Relaxed structures from a DFT study of interstitial As in Ge4SeS3 (P-1)

They can include metastable forms and reference structures, such as a clean host or a free molecule. Learned potentials proposed many of the starting structures, and made any amorphous part.

A periodic cell (AsGe72S54Se18, charge +1), relaxed in r2SCAN+rVV10:
145
Lattice="6.8548 8.5378 -10.6638 6.9353 8.5062 10.6651 10.3842 -8.4173 -10.6642" pbc="T T T"
Se 17.782 0.972 -17.701
Ge 14.521 1.229 -17.371
Ge 13.098 4.763 -14.687
Ge 18.852 4.763 -14.652
Ge 14.282 -0.883 -14.636
Ge 16.504 1.859 -14.623
Se 14.403 -3.406 -14.407
Se 13.217 2.237 -14.438
S 15.466 5.128 -14.362
S 21.22 5.155 -14.356
S 16.646 -0.526 -14.289
S 11.463 -3.383 -12.301
S 13.742 -0.559 -12.289
S 10.305 2.242 -12.314
S 16.083 2.292 -12.271
S 12.594 5.086 -12.318
S 18.376 5.111 -12.278
Ge 10.213 4.653 -12.054
Ge 11.344 -0.964 -12.013
Ge 15.989 4.713 -12.002
Ge 12.575 7.491 -11.989
Ge 13.699 1.85 -11.949
Ge 18.307 7.528 -11.942
Ge 10.334 7.013 -10.094
Ge 10.392 -7.16 -9.582
Ge 15.056 -1.574 -9.454
Ge 8.178 3.879 -9.483
Ge 14.033 3.955 -9.487
Ge 9.291 -1.671 -9.447
Ge 11.699 1.037 -9.42
Ge 19.746 4.073 -9.4
S 8.03 6.397 -9.398
Ge 16.34 6.86 -9.398
Ge 22.011 6.927 -9.436
Ge 12.779 -4.391 -9.347
Ge 17.44 1.223 -9.35
S 10.336 -4.794 -9.156
S 12.663 -1.951 -9.168
S 11.642 3.453 -9.246
S 13.971 6.407 -9.188
S 10.317 9.248 -9.16
S 9.266 0.744 -9.118
S 15.039 0.838 -9.096
S 17.364 3.647 -9.068
S 16.116 9.266 -9.088
S 21.851 9.323 -9.103
S 19.677 6.49 -9.048
S 11.173 6.141 -7.699
Ge 7.604 7.006 -7.258
S 12.158 0.771 -7.053
S 7.526 -4.919 -7.01
S 13.118 -4.6 -7.021
Se 9.803 -2.038 -6.956
Se 15.544 -1.96 -6.957
S 6.407 0.718 -7.014
Se 8.699 3.618 -6.998
Se 14.42 3.653 -6.975
S 5.425 6.333 -6.998
S 16.78 6.442 -7.014
Se 13.165 9.231 -6.976
Ge 11.255 3.805 -6.924
Ge 13.453 6.716 -6.866
Se 18.955 9.332 -6.938
Ge 9.913 -4.553 -6.765
Ge 12.339 -1.723 -6.774
Ge 8.787 1.069 -6.751
Ge 9.967 9.517 -6.771
Ge 6.524 -1.692 -6.716
Ge 14.512 1.116 -6.729
Ge 5.498 3.882 -6.733
Ge 16.929 4.042 -6.712
Ge 19.139 6.823 -6.673
Ge 15.685 9.668 -6.719
As 9.757 6.976 -6.118
Ge 8.48 -1.01 -4.002
Ge 14.214 -0.975 -3.998
Ge 5.049 1.919 -3.961
Ge 16.575 1.967 -3.998
Ge 18.829 4.729 -3.998
Ge 15.381 7.594 -3.989
Ge 17.638 10.35 -4.02
Ge 14.214 13.239 -4.026
Ge 10.805 1.926 -3.94
Ge 7.294 4.671 -3.879
Ge 13 4.684 -3.944
Ge 11.811 10.329 -3.935
Se 5.201 -0.627 -3.774
Se 10.976 -0.606 -3.767
Se 16.73 -0.567 -3.804
Se 15.52 5.07 -3.768
Se 14.342 10.71 -3.759
S 13.175 2.281 -3.677
S 18.953 2.322 -3.708
S 17.757 7.95 -3.717
Se 8.631 10.638 -3.733
S 16.605 13.607 -3.716
S 7.415 2.27 -3.643
S 11.907 7.92 -3.583
Se 9.768 5.021 -3.46
Ge 9.527 7.54 -3.538
S 2.224 -0.57 -1.657
S 13.737 13.578 -1.657
S 8.075 -0.609 -1.621
S 13.83 -0.568 -1.616
S 4.521 2.213 -1.602
S 16.081 2.268 -1.618
S 12.656 5.065 -1.552
S 14.91 7.913 -1.616
S 11.455 10.762 -1.562
S 10.339 2.174 -1.548
S 6.816 5.074 -1.534
Ge 2.129 1.875 -1.352
Ge 7.947 1.808 -1.287
Ge 13.693 1.853 -1.32
Ge 16.022 4.695 -1.281
Ge 12.536 7.483 -1.253
S 9.078 7.945 -1.252
Ge 14.861 10.321 -1.287
Ge 11.357 13.177 -1.334
Ge 4.444 4.632 -1.233
Ge 6.657 7.493 -1.222
Ge 9.065 10.394 -1.195
Ge 10.299 4.564 -1.036
Ge 5.843 1.177 1.209
Ge 11.632 1.184 1.231
Ge 8.125 3.957 1.327
Ge 13.951 3.989 1.295
Ge 10.442 6.826 1.255
Ge 12.812 9.594 1.295
S 5.726 3.564 1.611
S 11.566 3.583 1.609
S 8.067 6.375 1.616
S 13.847 6.411 1.578
S 10.428 9.255 1.619
S 12.753 12.03 1.559
S 8.68 3.53 3.675
Se 10.945 6.427 3.748
S 7.57 9.222 3.66
Se 9.888 12.114 3.741
Ge 5.086 3.927 3.97
Ge 11.055 3.899 3.981
Ge 7.663 6.806 3.962
Ge 9.951 9.571 3.975
Ge 9.646 7.459 6.62
Ge 6.759 7.453 9.33

A periodic cell (AsGe32S24Se8, charge +1), relaxed in r2SCAN+rVV10 with forces of up to 0.24 eV/Å left:
65
Lattice="2.3529 -11.3034 -0.0003 -11.5463 -0.0593 -0.0006 -3.515 2.8268 -10.6645" pbc="T T T"
Ge -1.124 -7.503 -9.47
Ge -6.933 -7.381 -9.45
Ge -10.371 -4.6 -9.453
Ge -4.749 -4.505 -9.54
Ge -2.231 -1.813 -9.482
Ge -7.994 -1.767 -9.413
Ge -11.461 1.023 -9.391
Ge -5.706 1.03 -9.408
S -12.843 -5.097 -9.268
S -7.21 -4.954 -9.204
S -4.628 -2.082 -9.211
S -9.276 -7.845 -9.083
S -10.39 -2.179 -9.116
S -13.825 0.527 -9.134
S -8.091 0.641 -9.078
S -3.456 -7.829 -9.043
S -4.74 -4.578 -7.146
S -5.125 0.575 -7.091
Se -0.585 -7.938 -6.968
S -10.245 -4.982 -6.981
Ge -1.128 -4.647 -7.018
S -10.962 0.643 -7.027
Se -6.316 -7.759 -6.949
Se -1.66 -2.251 -6.919
Se -7.443 -2.165 -6.92
Ge -7.193 -4.664 -6.792
Ge -4.916 -1.883 -6.782
Ge -2.794 0.854 -6.776
Ge -3.777 -7.982 -6.675
Ge -9.699 -7.389 -6.729
Ge -10.71 -1.734 -6.741
Ge -8.596 1.029 -6.716
As -3.094 -5.646 -5.763
Ge -9.913 -9.537 -3.988
Ge -4.168 -9.479 -3.977
Ge -7.713 -6.747 -3.976
Ge -8.878 -1.072 -3.97
Ge -11.13 -3.855 -3.945
Ge -5.329 -3.771 -3.887
Ge -3.11 -1.032 -3.907
Ge -1.741 -6.849 -3.799
Se -6.356 -0.695 -3.758
S -1.754 -9.188 -3.663
S -7.541 -9.139 -3.692
Se -10.871 -6.41 -3.744
Se -5.199 -6.325 -3.729
S -8.768 -3.481 -3.667
Se -12.125 -0.75 -3.748
S -2.976 -3.394 -3.521
S -4.629 -9.122 -1.595
S 1.164 -9.149 -1.604
S -8.079 -6.307 -1.583
S -2.308 -6.289 -1.573
S -5.851 -3.465 -1.571
S -0.025 -3.462 -1.592
S -9.255 -0.64 -1.591
S -3.496 -0.622 -1.532
Ge -7.024 -9.523 -1.329
Ge -1.234 -9.534 -1.268
Ge -4.688 -6.717 -1.261
Ge -8.235 -3.877 -1.308
Ge -11.616 -1.089 -1.255
Ge -10.431 -6.787 -1.244
Ge -2.396 -3.81 -1.208
Ge -5.889 -1.03 -1.244

A periodic cell (AsGe32S24Se8, charge +3), relaxed in r2SCAN+rVV10 with forces of up to 0.11 eV/Å left:
65
Lattice="2.3529 -11.3034 -0.0003 -11.5463 -0.0593 -0.0006 -3.515 2.8268 -10.6645" pbc="T T T"
Ge -11.626 1.15 -10.523
Ge -1.195 -7.364 -9.48
Ge -7.978 -1.835 -9.456
Ge -6.799 -7.51 -9.373
Ge -10.321 -4.694 -9.384
Ge -13.703 -1.871 -9.39
Ge -5.678 1.063 -9.396
Ge -4.584 -4.566 -9.343
S -9.242 -8.073 -9.198
S -13.622 0.614 -9.198
S -3.583 -7.796 -9.146
S -6.968 -5.073 -9.068
S -12.763 -4.996 -9.135
S -10.371 -2.267 -9.15
S -4.575 -2.131 -9.085
S -8.043 0.596 -9.125
As -12.413 1.792 -7.518
S -4.077 -4.964 -7.003
S -5.287 0.677 -6.952
Se -6.446 -7.868 -6.907
Se -0.854 -7.577 -6.851
S -9.849 -4.912 -6.943
Se -7.472 -2.199 -6.946
Se -1.713 -2.037 -6.923
S -10.709 0.412 -6.867
Ge -10.713 -2.006 -6.773
Ge -3.945 -7.367 -6.717
Ge -7.41 -4.724 -6.699
Ge -1.711 -4.592 -6.699
Ge -4.965 -1.738 -6.711
Ge -8.369 0.946 -6.745
Ge -10.049 -7.082 -5.975
Ge -3.29 1.34 -5.843
Ge -8.682 -1.291 -4.207
Ge -4.266 -9.552 -3.988
Ge -7.667 -6.831 -3.954
Ge -2.004 -6.675 -3.982
Ge -11.029 -3.881 -3.983
Ge -5.266 -3.868 -4.048
Ge -3.015 -1.106 -3.972
Ge -9.866 -9.592 -3.862
Se -5.17 -6.405 -3.79
Se -12.074 -0.79 -3.763
Se -6.26 -0.769 -3.779
S -7.505 -9.232 -3.677
S -1.857 -9.11 -3.696
Se -10.992 -6.409 -3.675
S -8.607 -3.656 -3.745
S -2.882 -3.493 -3.722
S -5.703 -3.578 -1.658
S -9.271 -0.7 -1.733
S -4.641 -9.179 -1.625
S -7.979 -6.441 -1.556
S -2.313 -6.332 -1.615
S 0.044 -3.526 -1.618
S -3.357 -0.726 -1.585
S 1.243 -9.208 -1.49
Ge -8.081 -4.013 -1.421
Ge -7.014 -9.539 -1.341
Ge -4.696 -6.75 -1.274
Ge -2.365 -3.914 -1.33
Ge -11.654 -1.178 -1.288
Ge -5.733 -1.175 -1.32
Ge -1.112 -9.656 -1.097
Ge -10.294 -6.866 -0.992

A periodic cell (AsGe32S24Se8, charge +3), relaxed in r2SCAN+rVV10:
65
Lattice="2.3529 -11.3034 -0.0003 -11.5463 -0.0593 -0.0006 -3.515 2.8268 -10.6645" pbc="T T T"
Ge -12.653 -7.348 -9.728
Ge -6.989 -7.361 -9.525
Ge -4.624 -4.53 -9.477
Ge -5.727 0.933 -9.482
Ge -10.293 -4.63 -9.384
Ge -8.054 -1.809 -9.438
Ge -2.238 -1.819 -9.449
Ge -11.391 0.98 -9.375
S -3.44 -7.874 -9.18
S -13.779 0.537 -9.165
S -12.702 -4.997 -9.125
S -6.986 -4.962 -9.09
S -10.42 -2.226 -9.094
S -4.663 -2.152 -9.148
S -8.088 0.627 -9.112
S -9.279 -7.896 -9.029
Se -0.571 -7.852 -7.136
Ge -4.158 -7.133 -7.129
S -4.042 -4.892 -7.063
S -5.104 0.595 -7.148
Se -6.43 -7.79 -6.96
S -9.793 -5.041 -7.003
S -10.885 0.589 -7.008
Se -1.764 -2.154 -6.932
Se -7.561 -2.118 -6.935
Ge -2.694 0.884 -6.851
Ge -9.588 -7.404 -6.665
Ge -1.582 -4.661 -6.746
Ge -7.427 -4.636 -6.685
Ge -10.778 -1.823 -6.718
Ge -5.047 -1.795 -6.742
Ge -8.507 0.909 -6.737
As -2.607 -8.254 -5.615
Ge -7.692 -6.786 -3.956
Ge -11.135 -3.847 -3.985
Ge -5.345 -3.838 -3.957
Ge -8.881 -1.097 -3.975
Ge -9.849 -9.585 -3.915
Ge -3.05 -1.108 -3.947
Se -12.075 -0.796 -3.754
Se -6.318 -0.722 -3.765
Ge -3.966 -9.572 -3.679
S -7.481 -9.188 -3.654
Se -10.948 -6.447 -3.743
Se -5.219 -6.359 -3.749
S -8.752 -3.513 -3.696
S -2.944 -3.529 -3.689
Ge -1.698 -7.051 -3.598
S -1.572 -9.346 -3.219
S -8.087 -6.326 -1.599
S -2.383 -6.27 -1.563
S -5.824 -3.529 -1.6
S -0.027 -3.503 -1.609
S -9.208 -0.705 -1.594
S 1.271 -9.185 -1.459
S -4.603 -9.139 -1.457
S -3.406 -0.819 -1.524
Ge -7.019 -9.608 -1.306
Ge -4.79 -6.687 -1.253
Ge -8.228 -3.894 -1.333
Ge -2.421 -3.785 -1.349
Ge -11.579 -1.152 -1.27
Ge -10.405 -6.805 -1.164
Ge -5.817 -1.145 -1.231
Ge -1.074 -9.757 -0.9

A periodic cell (AsGe32S24Se8, charge +2, atomic moments summing to 0.6 μB), relaxed in r2SCAN+rVV10 with forces of up to 0.16 eV/Å left:
65
Lattice="2.3529 -11.3034 -0.0003 -11.5463 -0.0593 -0.0006 -3.515 2.8268 -10.6645" pbc="T T T"
Ge -6.804 -7.592 -9.533
Ge -1.08 -7.413 -9.472
Ge -10.353 -4.659 -9.519
Ge -4.403 -4.637 -9.483
Ge -7.988 -1.79 -9.485
S -6.841 -5.121 -9.436
Ge -2.265 -1.699 -9.445
Ge -5.685 1.002 -9.392
Ge -11.512 1.011 -9.345
S -9.212 -7.897 -9.165
S -3.441 -7.877 -9.154
S -4.614 -2.215 -9.167
S -12.717 -5.045 -9.138
S -10.389 -2.206 -9.135
S -13.889 0.636 -9.079
S -8.082 0.598 -9.114
S -9.754 -5.05 -7.225
Ge -7.398 -4.752 -7.173
S -4.004 -5.04 -7.103
Se -6.35 -7.801 -7.005
Se -0.579 -7.762 -6.981
Se -7.507 -2.234 -7.013
Se -1.769 -2.113 -6.978
S -10.961 0.629 -7.026
S -5.185 0.589 -7.031
Ge -9.613 -7.449 -6.805
Ge -3.837 -7.446 -6.797
Ge -1.629 -4.657 -6.777
Ge -4.982 -1.825 -6.77
Ge -8.568 0.978 -6.757
Ge -10.823 -1.767 -6.71
Ge -2.822 1.01 -6.705
As -7.733 -4.501 -4.63
Ge -4.111 -9.605 -4.079
Ge -10.055 -9.404 -4.026
Ge -1.894 -6.803 -4.014
Ge -3.044 -1.203 -4.024
Ge -5.249 -3.892 -3.892
Ge -11.455 -3.788 -3.872
Ge -8.897 -1.059 -3.924
S -7.621 -8.973 -3.776
Se -10.958 -6.306 -3.793
Se -6.37 -0.834 -3.781
Se -12.126 -0.637 -3.803
S -1.739 -9.221 -3.741
Se -5.047 -6.433 -3.744
S -2.637 -3.593 -3.676
Ge -7.446 -6.692 -3.567
S -8.985 -3.385 -3.139
S -4.61 -9.255 -1.701
S 1.1 -9.072 -1.655
S -3.461 -0.742 -1.656
S -2.186 -6.388 -1.621
S -5.708 -3.575 -1.563
S -9.321 -0.56 -1.611
S -0.075 -3.369 -1.507
Ge -1.267 -9.616 -1.385
S -8.079 -6.37 -1.412
Ge -6.996 -9.485 -1.34
Ge 0.968 -6.678 -1.296
Ge -2.415 -3.931 -1.278
Ge -5.825 -1.136 -1.284
Ge -0.173 -0.923 -1.287
Ge -4.505 -6.881 -1.172
Ge -7.962 -4.003 -0.714

A periodic cell (AsGe32S24Se8, charge +3), relaxed in HSE06:
65
Lattice="2.3529 -11.3034 -0.0003 -11.5463 -0.0593 -0.0006 -3.515 2.8268 -10.6645" pbc="T T T"
Ge -12.7 -7.291 -9.817
Ge -7.033 -7.334 -9.505
Ge -4.656 -4.508 -9.487
Ge -5.717 0.93 -9.479
Ge -10.296 -4.615 -9.38
Ge -8.041 -1.81 -9.42
Ge -2.23 -1.821 -9.43
Ge -11.378 0.997 -9.356
S -3.46 -7.873 -9.19
S -12.714 -4.956 -9.153
S -13.761 0.529 -9.171
S -7.014 -4.939 -9.081
S -10.411 -2.215 -9.085
S -4.663 -2.143 -9.138
S -8.074 0.617 -9.106
S -9.313 -7.887 -8.968
Se -0.603 -7.858 -7.168
Ge -4.137 -7.105 -7.154
S -5.09 0.6 -7.153
S -4.043 -4.873 -7.092
S -9.817 -5.015 -6.998
S -10.871 0.594 -7.007
Se -6.399 -7.785 -6.95
Se -7.561 -2.108 -6.916
Se -1.76 -2.138 -6.921
Ge -2.691 0.864 -6.872
Ge -1.587 -4.647 -6.777
Ge -7.443 -4.63 -6.681
Ge -10.762 -1.814 -6.716
Ge -5.041 -1.781 -6.739
Ge -8.496 0.906 -6.742
Ge -9.616 -7.365 -6.613
As -2.531 -8.192 -5.666
Ge -11.117 -3.846 -3.97
Ge -8.85 -1.123 -3.97
Ge -9.852 -9.603 -3.896
Ge -7.68 -6.803 -3.947
Ge -5.339 -3.851 -3.939
Ge -3.045 -1.116 -3.945
Se -12.065 -0.812 -3.753
Ge -4.02 -9.574 -3.691
Se -10.931 -6.458 -3.729
Se -5.209 -6.384 -3.747
S -8.739 -3.534 -3.676
S -2.942 -3.522 -3.687
Se -6.299 -0.746 -3.738
S -7.499 -9.202 -3.637
Ge -1.672 -7.076 -3.599
S -1.614 -9.353 -3.239
S -8.076 -6.346 -1.599
S -2.396 -6.273 -1.608
S -5.804 -3.553 -1.59
S -0.021 -3.512 -1.605
S -9.199 -0.722 -1.598
S -3.398 -0.822 -1.529
S -4.626 -9.155 -1.437
S 1.236 -9.189 -1.448
Ge -2.421 -3.793 -1.362
Ge -7.017 -9.631 -1.311
Ge -4.806 -6.703 -1.261
Ge -8.204 -3.915 -1.324
Ge -11.563 -1.17 -1.282
Ge -10.394 -6.804 -1.157
Ge -5.804 -1.165 -1.231
Ge -1.118 -9.77 -0.927

A periodic cell (AsGe32S24Se8, charge +2, net moment 1 μB), relaxed in HSE06:
65
Lattice="2.3529 -11.3034 -0.0003 -11.5463 -0.0593 -0.0006 -3.515 2.8268 -10.6645" pbc="T T T"
Ge -1.185 -7.259 -9.828
Ge -4.693 -4.484 -9.584
Ge -7.052 -7.333 -9.539
Ge -5.683 0.914 -9.461
Ge -10.312 -4.645 -9.36
Ge -13.744 -1.916 -9.433
Ge -8.026 -1.829 -9.397
S -3.488 -7.869 -9.269
Ge -11.364 0.989 -9.347
S -13.735 0.49 -9.161
S -12.728 -4.993 -9.121
S -7.04 -4.945 -9.073
S -10.398 -2.234 -9.065
S -4.631 -2.137 -9.143
S -8.04 0.599 -9.092
S -9.327 -7.901 -8.965
Se -0.605 -7.93 -7.235
Ge -4.139 -7.098 -7.238
S -4.094 -4.863 -7.132
S -5.049 0.51 -7.133
Se -6.392 -7.793 -6.978
S -9.824 -5.031 -6.979
S -10.843 0.579 -7.002
Se -1.746 -2.165 -6.911
Se -7.53 -2.135 -6.903
Ge -2.669 0.806 -6.858
Ge -1.661 -4.688 -6.752
Ge -4.989 -1.856 -6.758
Ge -7.438 -4.655 -6.671
Ge -10.746 -1.832 -6.696
Ge -8.467 0.919 -6.734
Ge -9.637 -7.381 -6.604
As -2.546 -8.146 -5.79
Ge -11.062 -3.905 -3.957
Ge -8.818 -1.127 -3.955
Ge -9.887 -9.592 -3.899
Ge -7.668 -6.786 -3.922
Ge -5.299 -3.873 -3.928
Ge -3.042 -1.135 -3.943
Se -12.07 -0.808 -3.751
Ge -4.046 -9.533 -3.731
Se -10.912 -6.47 -3.733
Se -5.155 -6.4 -3.708
Se -6.289 -0.734 -3.725
S -7.527 -9.187 -3.636
Ge -1.846 -6.766 -3.647
S -8.694 -3.531 -3.647
S -2.919 -3.54 -3.632
S -1.695 -9.158 -3.29
S -8.057 -6.352 -1.574
S -5.775 -3.551 -1.575
S 0.002 -3.531 -1.595
S -3.421 -0.755 -1.563
S -9.206 -0.712 -1.595
S 1.191 -9.169 -1.489
S -4.644 -9.157 -1.438
S -2.387 -6.244 -1.353
Ge -7.027 -9.613 -1.308
Ge -8.168 -3.923 -1.301
Ge -2.407 -3.813 -1.275
Ge -11.564 -1.188 -1.289
Ge -10.407 -6.789 -1.224
Ge -4.78 -6.697 -1.19
Ge -5.801 -1.152 -1.244
Ge -1.188 -9.689 -1.036

A periodic cell (AsGe32S24Se8, charge +1), relaxed in HSE06:
65
Lattice="2.3529 -11.3034 -0.0003 -11.5463 -0.0593 -0.0006 -3.515 2.8268 -10.6645" pbc="T T T"
Ge -12.562 -7.435 -9.45
Ge -2.249 -1.778 -9.472
Ge -11.44 1.018 -9.456
Ge -6.891 -7.343 -9.439
Ge -10.315 -4.612 -9.364
Ge -4.606 -4.571 -9.363
Ge -8.073 -1.759 -9.427
Ge -5.723 1 -9.437
S -13.844 0.603 -9.321
S -9.215 -7.854 -9.13
S -3.432 -7.853 -9.128
S -12.695 -5.025 -9.089
S -10.433 -2.205 -9.086
S -4.634 -2.187 -9.099
S -8.117 0.654 -9.092
S -6.97 -4.958 -9.043
S -10.968 0.631 -7.081
S -5.156 0.676 -7.105
Se -6.393 -7.772 -6.98
Se -0.585 -7.768 -6.986
S -9.794 -5.031 -7.019
S -4.023 -4.984 -7.049
Se -1.792 -2.086 -6.959
Ge -2.773 1.006 -6.968
Se -7.552 -2.111 -6.943
Ge -9.616 -7.433 -6.747
Ge -3.893 -7.357 -6.717
Ge -7.439 -4.633 -6.671
Ge -1.638 -4.615 -6.738
Ge -10.83 -1.755 -6.72
Ge -5.04 -1.716 -6.729
Ge -8.606 0.99 -6.747
S -0.797 -9.948 -4.312
Ge -7.651 -6.889 -3.988
Ge -11.088 -3.892 -3.978
Ge -5.172 -3.881 -4.023
Ge -8.899 -1.152 -3.953
Ge -9.907 -9.54 -3.881
Ge -3.138 -1.118 -3.879
Se -5.168 -6.403 -3.754
Ge -2.043 -6.448 -3.789
Se -12.157 -0.763 -3.769
Ge -4.5 -9.494 -3.724
S -7.276 -9.256 -3.665
Se -11.061 -6.42 -3.724
S -2.799 -3.736 -3.684
S -8.707 -3.547 -3.683
Se -6.415 -0.644 -3.699
As -2.136 -8.858 -3.013
S -5.756 -3.523 -1.66
S -8.079 -6.384 -1.633
S -0.009 -3.519 -1.614
S -9.275 -0.707 -1.6
S 1.261 -9.174 -1.519
S -3.453 -0.766 -1.484
S -4.757 -9.095 -1.406
S -2.398 -6.235 -1.436
Ge -8.15 -3.954 -1.362
Ge -7.127 -9.58 -1.275
Ge -2.425 -3.822 -1.318
Ge -10.439 -6.79 -1.246
Ge -4.798 -6.641 -1.205
Ge -11.611 -1.181 -1.248
Ge -5.853 -1.135 -1.22
Ge -0.947 -9.781 -0.736

A periodic cell (AsGe32S24Se8, net moment 1 μB), relaxed in HSE06:
65
Lattice="2.3529 -11.3034 -0.0003 -11.5463 -0.0593 -0.0006 -3.515 2.8268 -10.6645" pbc="T T T"
Ge -2.252 -1.782 -9.481
Ge -11.441 1.023 -9.459
Ge -12.587 -7.453 -9.429
Ge -6.872 -7.383 -9.419
Ge -10.322 -4.618 -9.363
Ge -8.067 -1.755 -9.426
S -13.843 0.594 -9.361
Ge -5.708 1.031 -9.416
Ge -4.55 -4.595 -9.335
S -9.224 -7.861 -9.111
S -12.701 -5.034 -9.078
S -10.429 -2.205 -9.08
S -4.627 -2.193 -9.093
S -8.107 0.658 -9.087
S -3.414 -7.86 -9.028
S -6.929 -4.987 -9.041
S -10.966 0.631 -7.074
S -5.14 0.648 -7.103
Se -0.561 -7.778 -6.978
S -9.778 -5.037 -7.022
S -4 -5.012 -7.001
Se -1.789 -2.092 -6.962
Ge -2.745 0.986 -6.988
Se -6.363 -7.786 -6.942
Se -7.542 -2.121 -6.944
Ge -9.604 -7.443 -6.737
Ge -3.856 -7.4 -6.656
Ge -7.423 -4.643 -6.682
Ge -1.625 -4.623 -6.719
Ge -10.829 -1.753 -6.711
Ge -5.021 -1.736 -6.73
Ge -8.598 0.983 -6.736
S -0.83 -9.936 -4.406
Ge -7.672 -6.878 -3.957
Ge -11.098 -3.891 -3.974
Ge -5.18 -3.872 -3.997
Ge -8.882 -1.134 -3.953
Ge -9.94 -9.54 -3.933
Ge -3.132 -1.082 -3.921
Ge -4.458 -9.489 -3.781
Ge -2.053 -6.462 -3.817
Se -12.14 -0.768 -3.783
Se -11.05 -6.414 -3.727
Se -5.183 -6.395 -3.718
S -2.815 -3.701 -3.667
S -8.715 -3.535 -3.674
Se -6.389 -0.671 -3.712
S -7.362 -9.233 -3.616
As -2.121 -8.869 -3.033
S 1.178 -9.161 -1.573
S -8.101 -6.37 -1.61
S -5.76 -3.521 -1.637
S -0.018 -3.513 -1.616
S -9.264 -0.698 -1.601
S -2.399 -6.228 -1.452
S -3.473 -0.701 -1.533
S -4.753 -9.109 -1.437
Ge -8.161 -3.941 -1.354
Ge -7.123 -9.57 -1.265
Ge -10.47 -6.794 -1.258
Ge -2.441 -3.815 -1.319
Ge -11.611 -1.167 -1.263
Ge -4.786 -6.666 -1.192
Ge -5.85 -1.12 -1.241
Ge -1.064 -9.698 -0.821

A periodic cell (AsGe32S24Se8, charge -1), relaxed in HSE06:
65
Lattice="2.3529 -11.3034 -0.0003 -11.5463 -0.0593 -0.0006 -3.515 2.8268 -10.6645" pbc="T T T"
Ge -10.382 -4.549 -9.818
Ge -6.749 -7.513 -9.514
Ge -4.407 -4.637 -9.458
Ge -12.566 -7.457 -9.417
Ge -8.034 -1.793 -9.432
Ge -2.265 -1.747 -9.409
Ge -11.426 0.928 -9.379
Ge -5.705 1.024 -9.345
S -9.127 -7.962 -9.237
S -6.769 -5.086 -9.237
S -3.399 -7.85 -9.109
S -12.633 -5.049 -9.062
S -10.393 -2.235 -9.108
S -4.626 -2.207 -9.1
S -13.855 0.609 -9.082
S -8.115 0.618 -9.073
As -9.394 -5.325 -7.641
S -4.095 -4.988 -7.148
Se -6.326 -7.814 -7.006
Se -0.487 -7.8 -6.958
Se -7.507 -2.212 -6.973
S -5.15 0.617 -7.028
S -11.068 0.814 -7.049
Ge -9.47 -7.724 -6.858
Ge -7.084 -4.727 -6.868
Se -1.762 -2.12 -6.897
Ge -3.832 -7.324 -6.774
Ge -1.555 -4.662 -6.684
Ge -10.748 -1.834 -6.726
Ge -5.007 -1.791 -6.746
Ge -8.711 0.963 -6.721
Ge -2.766 0.98 -6.727
S -10.635 -4.245 -6.224
Ge -7.673 -6.781 -4.087
Ge -9.898 -9.577 -4
Ge -4.116 -9.548 -3.999
Ge -1.916 -6.754 -3.955
Ge -5.271 -3.875 -3.968
Ge -8.855 -1.165 -3.95
Ge -3.034 -1.158 -3.995
Se -5.167 -6.407 -3.8
S -7.528 -9.179 -3.74
S -1.757 -9.167 -3.671
Se -10.96 -6.423 -3.719
Ge -11.115 -3.881 -3.704
Se -12.081 -0.803 -3.727
Se -6.336 -0.768 -3.742
S -8.712 -3.545 -3.565
S -2.895 -3.539 -3.62
S -4.629 -9.187 -1.653
S -8.092 -6.358 -1.715
S 1.186 -9.169 -1.635
S -2.276 -6.344 -1.589
S -5.758 -3.562 -1.603
S -9.255 -0.701 -1.597
S -3.442 -0.697 -1.621
Ge -7.021 -9.583 -1.381
Ge -1.193 -9.585 -1.335
Ge -10.45 -6.809 -1.273
Ge -4.664 -6.781 -1.296
Ge -8.152 -3.962 -1.266
S -0.022 -3.49 -1.308
Ge -5.801 -1.15 -1.262
Ge -2.415 -3.933 -1.226
Ge -11.618 -1.121 -1.198

A periodic cell (AsGe32S24Se8, charge -3), relaxed in HSE06:
65
Lattice="2.3529 -11.3034 -0.0003 -11.5463 -0.0593 -0.0006 -3.515 2.8268 -10.6645" pbc="T T T"
Ge -5.664 1.093 -9.86
Ge -13.646 -1.901 -9.476
Ge -12.563 -7.476 -9.391
Ge -7.952 -1.76 -9.395
Ge -6.809 -7.415 -9.324
Ge -10.366 -4.564 -9.252
Ge -4.528 -4.643 -9.301
S -4.51 -2.223 -9.27
S -13.67 0.533 -9.271
Ge -11.306 1.014 -9.311
S -3.356 -7.895 -9.132
S -6.959 -4.985 -9.075
S -7.939 0.657 -9.084
S -9.174 -7.827 -9.049
S -10.333 -2.127 -9.004
S -12.777 -5.097 -8.94
S -4.799 0.469 -7.761
S -9.777 -5 -6.967
Se -1.698 -2.172 -6.964
S -11.24 0.775 -6.974
Se -0.457 -7.909 -6.935
Se -6.226 -7.747 -6.857
S -4.326 -4.528 -6.944
Se -7.377 -2.135 -6.945
Ge -4.783 -1.976 -6.889
Ge -2.44 0.836 -6.914
Ge -3.626 -7.466 -6.794
Ge -9.53 -7.425 -6.703
Ge -7.368 -4.658 -6.699
Ge -8.198 1.02 -6.711
Ge -1.974 -4.757 -6.595
Ge -10.78 -1.556 -6.624
As -5.798 1.504 -5.952
Ge -10.933 -3.879 -3.984
Ge -3.14 -1 -3.992
Ge -1.89 -7.022 -3.889
Ge -7.793 -6.611 -3.856
Ge -5.382 -3.819 -3.918
Ge -8.78 -0.61 -3.946
Ge -4.933 -9.808 -3.78
Ge -10.115 -9.438 -3.844
Se -12.126 -0.685 -3.788
Se -10.949 -6.423 -3.672
Se -5.222 -6.366 -3.714
S -2.983 -3.442 -3.721
Se -6.195 -0.848 -3.709
S -8.63 -3.626 -3.636
S -7.731 -8.987 -3.523
S -1.527 -9.28 -3.448
S -0.012 -3.46 -1.668
S -2.342 -6.335 -1.598
S -5.768 -3.566 -1.551
S -3.445 -0.702 -1.579
S -9.238 -0.56 -1.577
S -4.769 -9.143 -1.501
S 1.217 -9.15 -1.45
S -8.079 -6.318 -1.472
Ge -2.413 -3.889 -1.413
Ge -4.731 -6.718 -1.262
Ge -8.201 -3.872 -1.347
Ge -11.601 -1.101 -1.338
Ge -5.838 -1.12 -1.265
Ge -1.196 -9.569 -1.193
Ge -7.161 -9.472 -1.182
Ge -10.437 -6.791 -1.187
